First-principles data

We ran r2SCAN on Nd3MnAlS7 (P6_3) and found that its average net Bader charge per Nd atom is 1.99 e, its average net Bader charge per Mn atom is 1.21 e, its average net Bader charge per Al atom is 2.36 e and its average net Bader charge per S atom is -1.36 e.